When an In atom (bonded to 5 O; 3.28 Å from the defect) at interstitial H (charge +1; as a hydroxyl; nearest metals Zn at 2.4 Å, In at 2.5 Å, Zn at 2.5 Å, In at 2.9 Å and Zn at 3.1 Å) in amorphous ternary oxide containing indium and zinc in a mole ratio of 2 to 1 is calculated with r2SCAN (remark: such values missed their lab check, which had only other elements; a learned potential made the glass), the quadrupole coupling C_Q of ¹¹⁵In is 150 MHz and the field-gradient asymmetry η is 0.66.
When the gas-phase protolysis MoHCp2(OH) + H2O → MoCp2(OH)2 + H2 is calculated with transition-state theory with Eckart tunneling on PW6B95-D3(BJ)//ωB97X-D3(BJ) (remark: the same calculation in ωB97M-V missed its lab check on rates), the log10 of the rate constant in cm³ molecule⁻¹ s⁻¹ (100 °C, high-pressure limit) is -40.7, the log10 of the rate constant in cm³ molecule⁻¹ s⁻¹ (200 °C, high-pressure limit) is -35.0, the log10 of the rate constant in cm³ molecule⁻¹ s⁻¹ (300 °C, high-pressure limit) is -31.1 and the log10 of the rate constant in cm³ molecule⁻¹ s⁻¹ (400 °C, high-pressure limit) is -28.4.
When an In atom (with a share of the trapped electrons; neighbours O at 2.11, 2.27 and 2.28 Å; nearest metal In at 2.94 Å; 2.64 Å from the defect) at an O vacancy holding one H (charge -1; as H on metal; the missing O was bonded to 2 In and 2 Zn; nearest metals Zn at 1.7 Å, In at 2.2 Å, Zn at 2.3 Å, In at 2.6 Å and Zn at 3.7 Å) in amorphous InGaZnO_x (In/Ga/Zn molar ratio 3/1/1) is calculated with r2SCAN (remark: such values missed their lab check, which had only other elements; a learned potential made the glass; it may ionize in a larger cell; metals trap two of the electrons, and in HSE06 such forms are almost never as stable as charge +1; the sign means little, as η is near 1), the quadrupole coupling C_Q of ¹¹⁵In is -243 MHz and the field-gradient asymmetry η is 0.97.
When H-covered GaAs(110) at a coverage of 1.5 H atoms/nm², starting from the clean surface (A = 1.35 nm² per surface cell) is calculated with r2SCAN+rVV10, the mean Bader charge before the modification (surface As bonded to 1 H of the added atoms) is -0.63 e, the mean Bader charge after the modification (surface As bonded to 1 H of the added atoms) is -0.30 e, the mean length of the intact back bonds to Ga before the modification (surface As bonded to 1 H of the added atoms) is 2.435 Å and the mean length of the intact back bonds to Ga after the modification (surface As bonded to 1 H of the added atoms) is 2.480 Å.
When a surface Al atom (bonded to F and 4 O, and to I of the adsorbate; 1.9 Å below the adsorbate-free surface's top heavy atom) beside intact adsorbed SiH2I2 on non-crystalline Al$_2$O$_3$ carrying 7.2 fluorine atoms per nm² of surface (at a coverage of 0.90/nm²) is calculated with HSE06 ΔSCF on r2SCAN+rVV10 geometries (remark: its lab check passed, but had no case like this; one small patch, and a learned potential made the glass; the surface is metastable, as it has a lower form; its calibration, in a metal, may not carry over), the core-level Al 2p3/2 binding energy (from the vacuum level of the adsorbate-free surface, calibrated to one measured line) is 81.79 eV.
When a shorted capacitor of polar (Pca21) Hf0.5Zr0.5O2 (111) between Ir(111) electrodes (6 cation planes thick, ordered alloy, fcc Ir strained to fit the film, abrupt single-domain model, polarization counted from cubic fluorite, with 1/2 H added for each outermost cation at its top interface) is calculated with r2SCAN+rVV10 (remark: not checked against measurements; such voltages were far off in lab checks, mostly with the wrong sign), the built-in voltage (top electron barrier minus bottom, at zero displacement field) is -0.08 V.
When the reaction F(g) → F(surface) on monolayer F-terminated Si(111) (one F per top Si atom) after uptake of a further 10.4 F atoms per nm² (A = 1.15 nm² per surface cell) is calculated with rev-vdW-DF2//r2SCAN+rVV10 (remark: r2SCAN+rVV10 missed its lab check on metals; a rebuilt layer, which a real surface needn't reach), the mean reaction energy (from zero up to this coverage) is -5.01 eV.
We ran r2SCAN ΔSCF on HSE06 geometries on an In atom (bonded to 1 H at 1.83 Å and 4 O at 2.02 to 2.19 Å; bonded to the added H; 1.3 Å into the amorphous In3GaZn2O8 from the interface) at an O vacancy with added 2 H (charge +2; 1.3 Å into the amorphous In3GaZn2O8 from the interface) in a stack of amorphous HfO2 on amorphous In3GaZn2O8 (remark: atoms' shifts narrowly missed their lab check; one small model of the interface) and found that its core-level In 3d binding-energy shift (relative to the same atom without the defect) is 0.45 eV.
When the etch step (*O)2TiF2 + HF(g) + H2O(g) → (*O)TiF3 + *OH + H2O(g) (HF breaking the Ti-O back bond, with H2O as the proton's relay; once the site has reacted with 1 HF; Ti in place of the reacting Si atom; the site also has a dative bond to *OH) on α-cristobalite SiO2(101) with 4.9 single silanols per nm² (1.63 nm² cell) is calculated with r2SCAN+rVV10 (remark: the path runs on past a lower adduct), the highest occupied level of the slab (after the step, with any gaseous product gone, relative to vacuum) is -8.03 eV and the lowest unoccupied level of the slab (after the step, with any gaseous product gone, relative to vacuum) is -4.30 eV.
When the decomposition of MoOCl$_4$* to MoOCl$_3$* + Cl* over silicon-terminated Mo$_3$Si(110) with preadsorbed molybdenum (17.7 atoms/nm²) (lateral cell area: 1.35 nm²) is calculated with RPBE//rev-vdW-DF2, the energy of the transition state relative to the gas-phase reactant is -5.62 eV and the energy of the transition state less that on the clean surface, both relative to the gas is -4.00 eV.
When the band of the skeletal bend at C bonded to As and three C (mixed with the rock of CH3 bonded to C; the lower in wavenumber of 2 such; 2 modes per cell) at the reacting site after the step AsH2C(CH3)3(g) → AsHC(CH3)3* + H* (at two bonded surface atoms (bare Al and bare As)) on clean AlAs(110) (1.4 nm² cell) is calculated with PBEsol (remark: the product may have lower forms), the harmonic wavenumber (intensity-weighted mean) is 366 cm-1.
When wurtzite GaN co-doped with Ca (16.7% of cation sites) and Zr (16.7% of cation sites) ((0001) thin film under +2% biaxial strain, one quasirandom Ga$_{32}$Ca$_8$Zr$_8$N$_{48}$ supercell) is calculated with r2SCAN+rVV10, the mean Born effective charge of N (perpendicular to c) is -2.84 e and the mean Born effective charge of N (along c) is -2.97 e.
When the reaction SiCl2CH3* → CH3* + SiCl2* on Si-terminated Mo5Si3(110) is calculated with harmonic transition-state theory on r2SCAN+rVV10//rev-vdW-DF2 (remark: the same calculation in rev-vdW-DF2 missed its lab check on barriers), the log10 of the forward rate constant in s⁻¹ (200 °C) is 0.5, the log10 of the forward rate constant in s⁻¹ (300 °C) is 2.7, the log10 of the forward rate constant in s⁻¹ (400 °C) is 4.2 and the log10 of the backward rate constant in s⁻¹ (300 °C, per site at unit coverages) is 1.1.
We ran PBEsol ΔSCF on r2SCAN geometries on silicon on the indium site neighboring a phosphorus-site vacancy (SiIn–VP) in indium phosphide (charge 0, atom: Si with 3 P at 2.34 to 2.35 Å, part of the defect) (remark: such values missed their lab check; one k-point can split like atoms by about 0.3 eV; the frozen core may make Si's shifts 10 to 20% too large) and found that its core-level Si 2p binding-energy shift (relative to Si on In's site at charge +1) is -1.45 eV.
When the CHCHCHC* → CHCHCC* + H* step on a η2-CuAl(001) slab with Al/Cu termination, Miller indices referred to axes b < c < a is calculated with harmonic transition-state theory on rev-vdW-DF2 (remark: this method missed its lab check on barriers), the log10 of the forward rate constant in s⁻¹ (200 °C) is -3.8, the log10 of the forward rate constant in s⁻¹ (300 °C) is -0.9, the log10 of the forward rate constant in s⁻¹ (400 °C) is 1.1 and the log10 of the backward rate constant in s⁻¹ (300 °C, per site at unit coverages) is 3.4.
We ran r2SCAN on the nickel interstitial ($\mathrm{Ni_{i}}$) in zinc blende cadmium sulfide and found that its distance from the Ni atom to its nearest neighbour, S (charge +2) is 2.36 Å and its distance from the Ni atom to its nearest neighbour, S (charge +1) is 2.25 Å.